Computed values

With r²SCAN+rVV10, we obtain for Ra₂ZrSe₄ in Pbam, #55 a lowest optical phonon frequency of -58 cm⁻¹ and a highest phonon frequency at Γ with the non-analytical term correction of 259 cm⁻¹.